r2SCAN meta-GGA gives monoclinic NaGaCl$_{3}$Br (space group Cm) (-1.2% [010] uniaxial strain) (remark: doubtful) a hole mass (harmonic mean over directions) of 2.048 m_e.

r2SCAN meta-GGA predicts that triclinic Fr$_{5}$BrClI$_{3}$ (space group P$\bar{1}$) (P1 ordering, 42% unlike pairs) (remark: doubtful) has a hole mass (harmonic mean over directions) of 1.917 m_e.